Computed values

Within MACE-MPA-0 (machine-learned potential), Se8TiZr3 (Pmm2, no. 25) (remark: doubtful: it relaxed to a cell whose proportions differ from the given one's by over 8%) is found to have a formation energy from the elements of -1.18 eV per atom.

Within PBE+D3(BJ), Bi8PSe3 (P3m1, no. 156) is found to have a formation energy from the elements of -0.08 eV per atom.

Cd5SeTe4 (Imm2, no. 44) was studied in PET-OMat-S (machine-learned potential), where its formation energy from the elements equals -0.49 eV per atom.

Within DFT-LDA, MgZn2-type TiZn2 (remark: doubtful: it includes the strain energy of another functional's geometry) is found to have a formation energy from the elements of -0.21 eV per atom.

Within optB88-vdW, CoIr3Si4 (Pm, no. 6) (remark: doubtful: it includes the strain energy of another functional's geometry) is found to have a formation energy from the elements of -0.55 eV per atom.

AuAgMg2 (P4/mmm) was studied in optB88-vdW (remark: doubtful: it includes the strain energy of another functional's geometry), where its formation energy from the elements equals -0.47 eV per atom.

Within DFT (PBEsol), Ge2SiZr (P3m1, no. 156) is found to have a formation energy from the elements of 0.35 eV per atom.

Ge7C (Amm2) was studied in r2SCAN meta-GGA, where its formation energy from the elements equals 0.33 eV per atom.

Within r²SCAN+rVV10, VSnSe4 (P-3m1) (remark: doubtful: it includes the strain energy of another functional's geometry) is found to have a formation energy from the elements of -0.58 eV per atom.

Within r2SCAN meta-GGA, As3PPb2Zn2 (R3m, no. 160) is found to have a formation energy from the elements of -0.08 eV per atom.

Within DFT (PBE), N2TiZr3 (Imma, no. 74) (ordered, space group Ima2) is found to have a formation energy from the elements of -1.24 eV per atom.

Mo2N3Ti (P-6m2, no. 187) was studied in PET-OMat-S (machine-learned potential), where its formation energy from the elements equals -0.86 eV per atom.

Within optB88-vdW, Ge3N8Sn3 (Imm2, no. 44) is found to have a formation energy from the elements of 0.02 eV per atom.

Within DFT-LDA, Pb3C2Ge (I-4m2) is found to have a formation energy from the elements of 1.16 eV per atom.

Within DFT (PBEsol), Hf2N4VZr (Cmmm, no. 65) is found to have a formation energy from the elements of -1.67 eV per atom.

Within DFT (PBEsol), GeSc2SeTe3 (Imm2, no. 44) is found to have a formation energy from the elements of -0.90 eV per atom.